Within GGA-PBEsol, LuNiSn (space group Pnma, No. 62) (r²SCAN geometry, b < a < c setting) is found to have an areal ballistic conductance for transport normal to the (001) plane of 0.344 ×10¹⁵ S/m², an areal ballistic conductance for transport normal to the (100) plane of 0.415 ×10¹⁵ S/m², an areal ballistic conductance for transport normal to the (010) plane of 0.542 ×10¹⁵ S/m², an areal ballistic conductance for transport normal to the (110) plane of 0.504 ×10¹⁵ S/m², an areal ballistic conductance for transport normal to the (101) plane of 0.390 ×10¹⁵ S/m² and an areal ballistic conductance for transport normal to the (011) plane of 0.508 ×10¹⁵ S/m².
Within r²SCAN + spin-orbit coupling, Cd3In (space group Pm-3m) (remark: not checked against measurements; the lattice has imaginary phonons at 295 K in one or more functionals) is found to have an areal ballistic conductance for transport normal to the (001) plane of 0.875 ×10¹⁵ S/m², an areal ballistic conductance for transport normal to the (110) plane of 0.868 ×10¹⁵ S/m², an areal ballistic conductance for transport normal to the (111) plane of 0.856 ×10¹⁵ S/m² and a mean ballistic G/A, averaged over all planes of 0.865 ×10¹⁵ S/m².
Zr2Zn (space group I4/mmm) (r2SCAN structure) was studied in r²SCAN + spin-orbit coupling (remark: the lattice has imaginary phonons at 295 K in one or more functionals), where its areal ballistic conductance for transport normal to the (001) plane equals 0.486 ×10¹⁵ S/m², its areal ballistic conductance for transport normal to the (100) plane equals 0.695 ×10¹⁵ S/m², its areal ballistic conductance for transport normal to the (110) plane equals 0.663 ×10¹⁵ S/m², its areal ballistic conductance for transport normal to the (101) plane equals 0.684 ×10¹⁵ S/m² and its areal ballistic conductance for transport normal to the (111) plane equals 0.658 ×10¹⁵ S/m².
TiIrGe (space group Pnma, No. 62) (r²SCAN geometry, b < a < c setting) was studied in HSE, where its areal ballistic conductance for transport normal to the (111) plane equals 0.427 ×10¹⁵ S/m².